Simulation summary

With DD-r2SCAN, we obtain for the Zn_Si-Coᵢ complex in diamond cubic Si (energetically preferred configuration in each charge state) (remark: the spin is unsure) a V_rel (q = 0) of 3.9 Å^3, a minimum dE_f/dε over defect orientations for biaxial tensile strain in the (001) plane, charge state 0 of -59 meV/%, a largest (most positive or least negative) strain derivative of the formation energy among defect orientations, (001) biaxial tension, q = 0 of -16 meV/%, a rate of change of the formation energy with uniaxial-stress tensile strain along [110], q = 0, lowest value over orientations of -42 meV/% and a dE_f/dε for uniaxial stress ∥ [110] (ε > 0 in tension, q = 0, max. over orientations) of 27 meV/%.
With rev-vdW-DF2, we obtain for the reaction Mo((CH3)3CN)2(N(CH3)2)2* → Mo((CH3)3CN)2(N(CH3)2)* + N(CH3)2* on Si-terminated tetragonal MoSi2(112) precovered with 4.8 CH3 per nm² (lateral cell area: 1.65 nm²) (remark: the surface itself rearranges; the layer rearranges into a higher form than its reference, and a lower one may exist) a Mo-N separation at the saddle point for the dissociating bond of 3.21 Å, an abs(ν_imag) at the TS, rigid slab of 52 cm⁻¹, a q_Bader(ads) at the TS of -0.88 e and a ZPE correction to Ea,fwd of 0.15 eV.
Calculations on the Ta_5 cluster supported on bare rutile TiO₂(110) (most stable of the structures adsorbed flat) with r2SCAN+rVV10 (remark: depends on the slab's thickness) yield a closest Ta···Ta contact within the cluster of 2.55 Å, a nearest-neighbor distance to a surface O atom of 1.98 Å, a cluster charge by Bader (QTAIM) partitioning of 4.50 e, a ms of the cluster (Hirshfeld, net) of 1.9 μ_B and a cluster–support adhesion energy, E_adh (gas-phase cluster fixed in the adsorbed geometry as reference, positive for binding) of 17.75 eV.
With r2SCAN+rVV10//rev-vdW-DF2, we obtain for the reaction Co(Me-amd)2(g) + 4 O2(g) → Co(s) + 4 CO2(g) + 4 HCN(g) + 7 H2(g) (Me-amd: N,N'-dimethylacetamidinate) (remark: this method missed its lab check, putting depositions too far uphill) a ΔEel for the reaction of -8.07 eV, a reaction free energy at 200 °C with each gas at 1 bar of -15.74 eV, a reaction free energy at 300 °C with each gas at 1 bar of -17.01 eV and a reaction free energy at 400 °C with each gas at 1 bar of -18.30 eV.
Calculations on the reaction of the OH⁻ anion with TaO(OH)₂–OTaO(OH)₂ (model compound for Ta₂O₅) that cleaves the Ta–O linkage in water (2 extra explicit H2O, [etchant] = 1 M, hydrolysis pathway) with PBE0-D3(BJ)/SMD//B3LYP-D4 (remark: this method missed its lab check; rough, as its top isn't a saddle; the metal has fewer neighbors than in many solids, so may react far more easily than its film; the metal may hold too few waters; ωB97M-V's barriers on metals are below measured ones; forms with a further bridge, which can be much lower, were left out) yield a Gibbs free energy of activation ΔG‡ at 25 °C for the greatest climb from the reactants or any previously reached minimum of 42.8 kJ/mol and a base-10 logarithm of the per-bond Eyring rate in s⁻¹ at 25 °C and an etchant concentration of 1 mol L⁻¹ of 5.3.
With r2SCAN, we obtain for an O atom (bonded to 3 Ga; 2.77 Å from the defect) at interstitial H (charge +1; as a hydroxyl; nearest metals Ga at 2.4 Å, Ga at 2.5 Å, Ga at 2.7 Å, Ga at 3.0 Å and Ga at 3.5 Å) in amorphous Ga2O3 (remark: not checked against measurements; a learned potential made the glass; includes a lasting rearrangement of the glass; without the cell's charged background, about 0.2 eV higher per unit of positive charge; with the core hole its sign may differ) an O 1s binding energy shift in the initial-state approximation, relative to the O mean in the pristine film of -0.24 eV and an initial-state O 1s core-level shift (CLS) from the same atom's binding energy in the pristine structure of -0.07 eV.
With LAK on r2SCAN geometries, we obtain for an O atom (bonded to 3 In and 1 Zn; 2.98 Å from the defect) at interstitial H (charge -1; as H on metal; nearest metals Zn at 1.6 Å, In at 2.0 Å, In at 2.7 Å, Zn at 2.7 Å and Zn at 2.8 Å) in amorphous In-Zn oxide (In:Zn = 1:1) (remark: such values missed their lab check; a learned potential made the glass; usually not the lowest form at this charge; includes a lasting rearrangement of the glass) a C_Q(¹⁷O) of -2.13 MHz.
With PBEsol (partly with r2SCAN force constants) + T-matrix and Boltzmann transport, we obtain for Re_Si in 4H-SiC (4H, Si(h) site, charge state +1, 2 unpaired electrons, free-carrier scattering neglected, defect concentration 1×10²⁰ cm⁻³) (remark: the same calculation in r2SCAN missed its lab check on dopants that give free carriers; the defect's scattering is probably a little low; leaves out scattering by the defect's spin or reorientation; from a small supercell, whose images affect the defect strongly) an average phonon-defect scattering rate at 2 THz of 5.8 ns⁻¹, an average phonon-defect scattering rate at 3 THz of 180 ns⁻¹, an average phonon-defect scattering rate at 4 THz of 450 ns⁻¹, an average phonon-defect scattering rate at 6 THz of 77 ns⁻¹, an average phonon-defect scattering rate at 8 THz of 74 ns⁻¹ and an average phonon-defect scattering rate at 12 THz of 86 ns⁻¹.
Calculations on the band of the rock of CH3 bonded to O (6 modes per cell) at the reacting site before the step O-Hf(OMe)3* + H2S → O-Hf(OMe)2(SH)* + MeOH (earlier: Hf(OMe)4 monomer binds at O-H and loses OMe as MeOH) on Q³ α-cristobalite SiO₂(101) surface (4.9 SiOH nm⁻²) (A_cell = 1.6 nm²) with PBEsol (remark: not checked against measurements) yield an infrared band strength per cell for out-of-plane polarisation of 3.8 km/mol.
Calculations on an N atom (bonded to H and 2 C, and to Hf of the surface) of intact adsorbed HNEt2 on amorphous HfO₂ with 6.7 OH groups/nm² (adsorption density 0.84 nm⁻²) with PBEsol ΔSCF on r2SCAN+rVV10 geometries (remark: its lab check passed, but had no case like this; one small patch, and a learned potential made the glass) yield a N 1s core ionization energy (relative to the vacuum level of the surface with no adsorbate, calibrated using one experimental peak) of 404.33 eV.
Calculations on an oxygen vacancy (V_O) in the vicinity of the β-Ga₂O₃(2̄01)/amorphous SiO₂ interface (1.0 Å into the β-Ga₂O₃ layer from interface 1, site with 3 gallium neighbours) with HSE06 (remark: one site in one model; this method missed its lab check) yield an effective correlation energy U_eff at charge state +1 of -0.37 eV.
Calculations on a Zn atom (bonded to 5 O; 3.41 Å from the defect) at an O vacancy holding one H (charge -1; as H on metal; the missing O was bonded to 2 In and 2 Zn; nearest metals Zn at 1.9 Å, In at 1.9 Å, Zn at 2.1 Å, In at 2.4 Å and Zn at 2.7 Å) in amorphous oxide of In and Zn in the atomic ratio 1:3 with HSE06 on r2SCAN geometries (remark: such values missed their lab check; a learned potential made the glass; it may ionize in a larger cell; metals trap two of the electrons, and in HSE06 such forms are almost never as stable as charge +1) yield a C_Q (e²qQ/h) of ⁶⁷Zn of 25.7 MHz.